{"formula": "YbPb", "sg": "P4/mmm", "case": "(001) surface, ending in half a plane of Yb over Pb", "xc": "r2SCAN", "work function [eV]": 2.66}
{"formula": "Ge₃Si₂O(PO₄)₆", "sg": "P3̄1c", "case": "neutral P vacancy defect, P-rich conditions", "xc": "r2SCAN", "unrelaxed formation energy [eV]": 16.19, "change of net moment [μB]": 1}
{"formula": "nickel gallium oxide (NiGa₂O₄)", "sg": "P4₁22", "case": "(001) facet, terminated by half a layer of Ga, with NiGaO₄ beneath", "xc": "r2SCAN+U", "moment within spheres of topmost atoms (Ni) [μB]": 1.63}
{"formula": "Sr₂P₂S₆", "sg": "P2₁/c", "case": "F incorporated on the S sublattice, atomic position 4e: 0.09, 0.2, 0.94", "xc": "r2SCAN with HSE06 band edges", "remark": "further charges may be stable", "transition level above valence band (+1/-1) [eV]": 1.97, "transition level below conduction band (+1/-1) [eV]": 2.30}
{"formula": "TmFe₂O₄(101̄4) slab", "sg": "R3̄m", "case": "O-terminated, with FeO beneath", "xc": "r2SCAN", "work function [eV]": 4.62}
{"formula": "ordered SrZr₀.₇₅Ti₀.₂₅O₃", "sg": "P1̄", "case": "self-trapped electron", "xc": "r2SCAN", "trapping energy [eV]": 0.28, "level below conduction band [eV]": 1.00, "distortion energy [eV]": 0.72}
{"formula": "Cu₆Zn₃As₄S₁₂", "sg": "R3", "case": "Pr incorporated on the Cu sublattice, Wyck. 9b, frac. coords. 0.05 0.17 0.68", "xc": "r2SCAN with HSE06 band edges", "remark": "further charges may be stable", "zero phonon line (electron capture at charge +2) [eV]": 1.31, "relaxation energy (electron capture at charge +2) [eV]": 0.70, "mean phonon energy (electron capture at charge +2) [meV]": 15, "classical barrier to nonradiative capture (electron capture at charge +2) [eV]": 0.13, "emission peak if radiative (electron capture at charge +2) [eV]": 0.60, "emission width at 300 K (electron capture at charge +2) [eV]": 0.45}
{"formula": "monoammine lithium borohydride (Li(NH₃)BH₄)", "sg": "Pnma", "case": "H vacancy defect, Wyckoff 4c, x = 0.26, y = 0.25, z = 0.95, at equilibrium with the competing phases the host would decompose into", "xc": "r2SCAN+rVV10 with HSE06 band edges", "formation energy with Fermi level at valence band top (charge +1) [eV]": -2.65, "formation energy with Fermi level at valence band top (charge 0) [eV]": 1.83, "formation energy with Fermi level at valence band top (charge -1) [eV]": 7.63}
{"formula": "ZnBe₂S₃", "sg": "Fdd2", "case": "antisite Zn on the S sublattice, Wyckoff site 16b, x = 0.02, y = 0.08, z = 0.62, growth conditions minimizing the defect formation energy", "xc": "r2SCAN with HSE06 band edges", "formation energy with Fermi level at valence band top (charge -4) [eV]": 20.41}
{"formula": "NaAgF₄(112) slab", "sg": "I4/mcm", "case": "F-terminated, with 2 F beneath, from the bulk band edges", "xc": "HSE06", "ionization energy [eV]": 10.38}
{"formula": "Ti(SeO3)2", "sg": "P21/c", "case": "interstitial Li, in the growth that favours it most", "xc": "r2SCAN with HSE06 band edges", "remark": "further charges may be stable", "formation energy with Fermi level at valence band top (charge +1) [eV]": -1.98, "formation energy with Fermi level at valence band top (charge 0) [eV]": 1.43}
{"formula": "YScC", "sg": "P3m1", "xc": "r2SCAN+rVV10", "exfoliation energy [meV/Å²]": 115.9, "exfoliation energy [meV/atom]": 399, "exfoliation energy from a better stacking [meV/Å²]": 126.3, "layer states at Fermi level [per eV per atom]": 0.66, "layer step in vacuum level [eV]": 0.41}
{"formula": "Ga4NbO8", "sg": "C2/m", "case": "(10-1) surface, ending in O over Ga, O and Ga, from the bulk band edges", "xc": "HSE06", "ionization energy [eV]": 4.83}
{"formula": "BaZn2(AsO4)2", "sg": "P21/c", "case": "N on O's site, site 4e at 0.24 0.08 0.82, in the growth that favours it most", "xc": "r2SCAN with HSE06 band edges", "formation energy with Fermi level in mid gap [eV]": 3.75}
{"formula": "LaRhSi₃(100) slab", "sg": "I4mm", "case": "LaRhSi₃-terminated, with LaRhSi₃ beneath", "xc": "r2SCAN", "outer atoms move out from slab middle (La) [Å]": -0.09, "outer atoms move out from slab middle (Rh) [Å]": -0.10}
{"formula": "ordered BeTe₀.₅S₀.₅", "sg": "I4̄2d", "case": "N incorporated on the Te sublattice, under the most favorable growth conditions for the defect", "xc": "r2SCAN with HSE06 band edges", "formation energy with Fermi level in mid gap [eV]": 1.79}
{"formula": "KPt₂S₃", "sg": "R3̄m", "case": "Cl incorporated on the S sublattice", "xc": "r2SCAN with HSE06 band edges", "zero phonon line (hole capture at charge 0) [eV]": 1.15, "relaxation energy (hole capture at charge 0) [eV]": 0.49, "mean phonon energy (hole capture at charge 0) [meV]": 23, "lower bound on the Huang Rhys factor (hole capture at charge 0)": 20.9, "classical barrier to nonradiative capture (hole capture at charge 0) [eV]": 0.23, "emission peak if radiative (hole capture at charge 0) [eV]": 0.66}
{"formula": "C₁₇H₁₇ClN₂O₃", "sg": "P1̄", "case": "Cl vacancy defect, host decomposition products as atomic reservoirs", "xc": "r2SCAN+rVV10 with HSE06 band edges", "remark": "Its formation energy is below zero at every Fermi level, so either the crystal takes up this defect in bulk, or a competing phase that would limit it isn't listed", "formation energy with Fermi level in mid gap [eV]": -0.62}
{"formula": "MgCd₂Se₂S", "sg": "Cmc2₁", "case": "N incorporated on the S sublattice", "xc": "r2SCAN+rVV10 with HSE06 band edges", "remark": "further charges may be stable", "transition level above valence band (0/-1) [eV]": 0.59, "transition level below conduction band (0/-1) [eV]": 1.87}
{"formula": "ordered Mg₀.₂₅Zn₀.₇₅S(100) slab", "sg": "P4̄3m", "case": "terminated by half a layer of Zn, with 2 S beneath", "xc": "r2SCAN", "surface energy [J/m²]": 0.75}
{"formula": "CaTa2O(P4O13)(P2O7)", "sg": "C2/m", "case": "Ta on Ca's site", "xc": "r2SCAN with HSE06 band edges", "remark": "further charges may be stable", "zero phonon line (hole capture at charge +2) [eV]": 3.32, "relaxation energy (hole capture at charge +2) [eV]": 0.94, "mean phonon energy (hole capture at charge +2) [meV]": 114, "lower bound on the Huang Rhys factor (hole capture at charge +2)": 8.2, "classical barrier to nonradiative capture (hole capture at charge +2) [eV]": 1.51, "emission peak if radiative (hole capture at charge +2) [eV]": 2.38}
{"formula": "βI-lithium cobalt orthosilicate(100) slab", "case": "LiCoO₂-terminated, with SiO beneath, from the bulk band edges", "xc": "HSE06", "ionization energy [eV]": 6.20}
{"formula": "Li₈Nb₂O₉", "sg": "P1̄", "case": "Co incorporated on the Li sublattice, Wyckoff site 2i, x = 0.29, y = 0.63, z = 0.05", "xc": "r2SCAN with HSE06 band edges", "remark": "further charges may be stable", "emission width at 300 K (hole capture at charge 0) [eV]": 0.68}
{"formula": "lithium hydrogen fluoride (LiHF₂)", "sg": "R3̄m", "case": "(112̄0) facet, LiHF₂-terminated, with LiHF₂ beneath, from the bulk band edges", "xc": "r2SCAN", "ionization energy [eV]": 9.32}